First-principles data

Q: What does LAK on r2SCAN geometries give for an O atom (bonded to 3 In and 1 Ga at 1.90 to 2.65 Å) in amorphous In-Ga oxide (In:Ga = 2:1) (defect-free, quenched sample 8) (remark: such values missed their lab check; a learned potential made the glass; the sign means little, as η is near 1)?
A: The ¹⁷O NMR quadrupolar coupling parameter C_Q is 2.31 MHz.

Task: estimate the r²SCAN result for an O atom (bonded to 2 In, 1 Ga and 1 Zn; 2.53 Å from the defect) at interstitial H (charge +1; as a hydroxyl; nearest metals In at 2.5 Å, In at 2.6 Å, Ga at 2.6 Å, Zn at 2.7 Å and In at 2.7 Å) in a-In–Ga–Zn–O with cation ratio In:Ga:Zn = 2:1:3 (remark: such values missed their lab check; a learned potential made the glass).
Answer: ¹⁷O NMR quadrupolar coupling parameter C_Q 2.42 MHz and asymmetry parameter η of the electric field gradient tensor 0.89

Task: estimate the HSE06 on r2SCAN geometries result for an O atom (bonded to 3 In and 1 Ga; 3.46 Å from the defect) at interstitial H (charge -1; as a hydroxyl; nearest metals In at 2.5 Å, In at 2.6 Å, In at 2.8 Å, In at 3.0 Å and In at 3.3 Å) in amorphous ternary oxide containing indium and gallium in a mole ratio of 3 to 1 (remark: such values missed their lab check; a learned potential made the glass; it may ionize in a larger cell; metals trap two of the electrons, and in HSE06 such forms are almost never as stable as charge +1).
Answer: ¹⁷O NMR quadrupolar coupling parameter C_Q 1.86 MHz

Q: What does r²SCAN give for an O atom (bonded to 2 Ga and 1 Zn; 2.67 Å from the defect) at an O vacancy with one H 2.2 Å away (charge -1; as H on metal; the missing O was bonded to 2 Ga and 1 Zn; the metals nearest to the vacant site are Ga at 1.4 Å, Ga at 1.6 Å, Zn at 2.4 Å, Ga at 2.7 Å and Zn at 3.1 Å) in amorphous ternary oxide containing gallium and zinc in a mole ratio of 5 to 1 (remark: such values missed their lab check; a learned potential made the glass; metals trap two of the electrons)?
A: The ¹⁷O NMR quadrupolar coupling parameter C_Q is 5.68 MHz and the asymmetry parameter η of the electric field gradient tensor is 0.24.

Q: What does r²SCAN give for an O atom (bonded to 4 Zn; 4.00 Å from the defect) at interstitial H (charge -1; as H on metal; nearest metals Zn at 1.7 Å, Zn at 1.7 Å, Zn at 1.9 Å, Zn at 3.1 Å and Zn at 3.2 Å) in amorphous ternary oxide containing indium and zinc in a mole ratio of 1 to 5 (remark: such values missed their lab check; a learned potential made the glass; usually not the lowest form at this charge)?
A: The ¹⁷O NMR quadrupolar coupling parameter C_Q is 1.17 MHz and the asymmetry parameter η of the electric field gradient tensor is 0.47.

Task: estimate the LAK on r2SCAN geometries result for an O atom (bonded to 3 Ga at 1.85 to 2.04 Å) in amorphous ternary oxide containing indium and gallium in a mole ratio of 1 to 1 (defect-free, melt-quenched sample 7) (remark: such values missed their lab check; a learned potential made the glass).
Answer: ¹⁷O NMR quadrupolar coupling parameter C_Q 4.31 MHz

Q: What does r2SCAN with semicore states give for an O atom (bonded to 2 In and 3 Zn at 1.96 to 2.46 Å) in amorphous In-Zn oxide (In:Zn = 1:2) (defect-free, quenched sample 7) (remark: such values missed their lab check; a learned potential made the glass)?
A: The ¹⁷O NMR quadrupolar coupling parameter C_Q is -2.11 MHz.

Q: What does HSE06 on r2SCAN geometries give for an O atom (bonded to 1 Ga and 2 Zn; to 1 Ga and 3 Zn without the defect; 2.63 Å from the defect) at interstitial H (charge -1; as a hydroxyl; nearest metals Ga at 2.4 Å, Ga at 2.6 Å, Ga at 2.6 Å, Zn at 2.7 Å and Zn at 2.8 Å) in amorphous In-Ga-Zn oxide (In:Ga:Zn = 1:1:4) (remark: such values missed their lab check; a learned potential made the glass; it may ionize in a larger cell; metals trap two of the electrons, and in HSE06 such forms are almost never as stable as charge +1; includes a lasting rearrangement of the glass)?
A: The ¹⁷O NMR quadrupolar coupling parameter C_Q is 3.94 MHz.